First-principles data

Compound  Symmetry  Functional  Remark  Result  lab value
Sc₂WRh₅B₂  P4/mbm  r2SCAN  -  EFG V_zz (Sc) 1.14 ×10²¹ V/m²; Sc quadrupolar asymmetry parameter η_Q 0.75; Sc quadrupolar coupling magnitude 6.05 MHz; Sc NQR frequency ν_NQR (highest line) 1.22 MHz; EFG V_zz (W) -4.21 ×10²¹ V/m²; W quadrupolar asymmetry parameter η_Q 0.00  -
Cu5Al  P-62m  r2SCAN  metallic, and in good metals electrons carry most of the heat  electronic heat conductivity λ_e at 300 K by the Wiedemann–Franz–Lorenz law 210 W/mK; Pugh ratio (K/G) 2.76; v_l 5.35 km/s; transverse sound velocity 2.64 km/s; mean sound speed 2.97 km/s; T_D 387 K; κ_min 1.1 W/mK  -
Ca3Ag2InAl6  R-3m  r2SCAN  -  EFG V_zz (Al) 0.78 ×10²¹ V/m²; Al quadrupolar asymmetry parameter η_Q 0.25; Al quadrupolar coupling magnitude 2.75 MHz; Al NQR frequency ν_NQR (highest line) 0.815 MHz  -
RbZn₂In₂F₇  R32  r2SCAN  -  distance between the nearest zinc and fluorine atoms 1.89 Å; distance between the nearest indium and fluorine atoms 2.29 Å; distance between the nearest rubidium and fluorine atoms 2.89 Å  -
Sr2IrSbN  P4/mmm  r2SCAN+rVV10  -  bandwidth of hyperbolic dispersion 0.56 eV; mean imaginary dielectric constant ε₂ due to interband transitions at wavelengths of 800 to 2500 nm 13  -
ScAu  Cmcm  r2SCAN  -  reflection dip wavelength λ_dip 410 nm; reflectivity at the dip 37 %  -
Cu₆NbO₈  I422  r2SCAN  -  formation energy -1.1 eV per atom  -
CaLaAgTe₂Se  Cmcm  r2SCAN+rVV10 shifted to the HSE06 gap  -  zero-frequency electronic refractive index 2.88; high-frequency dielectric constant ε_∞ 8.28; refractive index at 589 nm 3.41; birefringence Δn at long wavelengths 0.136; double refraction for 589 nm light 0.348; direct absorption onset at α = 1 μm⁻¹ 1.98 eV  -
HfPd₆In₅  Cmmm  r2SCAN  -  mean Hf Bader volume 13.2 Å³; mean Pd Bader volume 18.9 Å³; mean In Bader volume 16.7 Å³  -
K₃SnIrCl₈  Pmn2₁  r2SCAN+rVV10  -  modulus of rigidity 9.4 GPa; elastic modulus 24.2 GPa; Poisson ratio (ν) 0.29; crystal density 3.44 g/cm^3; bulk modulus B 19.1 GPa; elastic anisotropy index Aᵁ 0.23  -
Sr₃Al₂Sb₄  C2/c  r2SCAN+rVV10  -  Pugh ratio (K/G) 1.73; v_l 3.92 km/s; transverse sound velocity 2.24 km/s; mean sound speed 2.49 km/s; T_D 232 K; κ_min 0.46 W/mK  -
Sc3Co2NiSn3  P-62m  r2SCAN  -  magnitude of m_s(Co) with SOC 1.17 Bohr magnetons  -
C₇H₅CaNO₅  P2₁/c  r2SCAN+rVV10  -  intralayer electron effective mass 9.9 mₑ; density of states effective mass for electrons 8.1 mₑ; effective density of states at the conduction band edge at 300 K 5.8e+20 per cm³; energy separation to the next conduction band 0.00 eV; effective hole mass 18 mₑ; effective hole mass in the layer plane 23 mₑ  -
Ba₂GaSi  P2₁/m  r2SCAN  -  saturation magnetization 0.054 T; spin polarization at the Fermi level -38 %  -
Y₂Cu₂Ag  Cmmm  r2SCAN  -  imaginary part of the dielectric constant due to interband transitions at 0.5 eV 61; imaginary part of the dielectric constant due to interband transitions at 0.75 eV 64; imaginary part of the dielectric constant due to interband transitions at 1 eV 45; imaginary part of the dielectric constant due to interband transitions at 1.25 eV 25; imaginary part of the dielectric constant due to interband transitions at 1.5 eV 15; imaginary part of the dielectric constant due to interband transitions at 2 eV 7.9  -
SrNiRhAs₂  P4/nmm  r2SCAN  -  EFG V_zz (Sr) -0.62 ×10²¹ V/m²; Sr quadrupolar asymmetry parameter η_Q 0.00; Sr quadrupolar coupling magnitude 4.58 MHz; Sr NQR frequency ν_NQR (highest line) 0.763 MHz; EFG V_zz (Ni) -1.15 ×10²¹ V/m²; Ni quadrupolar asymmetry parameter η_Q 0.00  -
KPuSnF₆  P3  r2SCAN+U  -  mean K Bader volume 18.5 Å³; mean Pu Bader volume 17.3 Å³; mean Sn Bader volume 18.9 Å³; mean F Bader volume 14.0 Å³  -
CsCdAuS₂  Cmme  GW (G₀W₀@r2SCAN)  -  computed energy gap 3.6 eV  CsCdAuS2 (orthorhombic): band gap = 3.06 eV
Ba5Pt2GaO11  Pnma  r2SCAN  -  saturation magnetization 0.038 T; spin polarization at the Fermi level -97 %  -
Ba₂MgAg₃Zn₄  P4̄m2  r2SCAN  -  average partial charge on barium by Bader partitioning 1.23 e; average partial charge on magnesium by Bader partitioning 1.28 e; average partial charge on silver by Bader partitioning -0.74 e; average partial charge on zinc by Bader partitioning -0.38 e  -
CuH2C10O4F12  P-1  r2SCAN+rVV10  -  band-gap shift per unit pressure 1.2 meV/GPa; computed hydrostatic deformation potential of the gap (dE_g/dlnV) -0.01 eV; computed dE_g^dir/d ln V 0.47 eV; bulk modulus B 12.0 GPa  -
Y₄SnSbSe₂  P2/m  r2SCAN+rVV10  -  elastic stiffness constant C44 56.1 GPa; elastic stiffness constant C55 57.4 GPa; elastic stiffness constant C66 46.9 GPa; elastic stiffness constant C15 -20.1 GPa; elastic stiffness constant C25 18.2 GPa; elastic stiffness constant C35 3.4 GPa  -
BaAg₂SiTe₃S  Cm  r2SCAN+rVV10  -  electron m* at 6° relative to the a axis 0.41 mₑ; electron effective mass along b 0.47 mₑ; electron effective mass in a direction tilted 6 degrees from the perpendicular to the ab plane 0.59 mₑ  -
Sr2AgAu  Pmc21  r2SCAN  -  volume-normalised absorption cross-section of a small spherical particle in water over 400–700 nm 38 μm²/μm³; volume-normalised absorption cross-section of a small spherical particle in water over 700–1350 nm 6.6 μm²/μm³  -
Rb₂C₆O₄Br₂·2H₂O  P2₁/c  r2SCAN+rVV10  -  computed energy gap 1.6 eV  -
ordered Ba₀.₈Sr₀.₂H₂  R3̄m  HSE06  -  computed E_g (direct) 3.09 eV; computed band gap with SOC 2.06 eV  -
RbLiUBr₆  P3̄1c  r2SCAN+U  -  distance between the nearest lithium and bromine atoms 2.78 Å; distance between the nearest uranium and bromine atoms 2.80 Å; distance between the nearest rubidium and bromine atoms 3.45 Å  -
LiMn₂TiO₆  P1  r2SCAN+U  -  effective density of states for holes at T = 300 K 1.8e+19 per cm³; separation of the two highest valence bands in the VBM spin channel 1.20 eV; energy distance to the opposite-spin VBM 1.49 eV  -
Cs₂H₆TeO₆Cl₂  P2₁/c  r2SCAN shifted to the HSE06 gap  -  principal refractive index at 589 nm (axis inclined 49° to c) 1.64; refractive index n_b at 589 nm 1.65; refractive index at 589 nm in a direction 31° from the a axis 1.65  -
K₃Ce₃ZrS₈  R3̄m  r2SCAN+rVV10  -  computed energy gap 0.5 eV  -
BaAgNbS₄  P2₁/m  r2SCAN+rVV10  -  elastic stiffness constant C46 -2.4 GPa  -
BTe3O3F15  P63/m  r2SCAN+rVV10  -  mean B Bader volume 1.7 Å³; mean Te Bader volume 7.6 Å³; mean O Bader volume 14.9 Å³; mean F Bader volume 14.8 Å³  -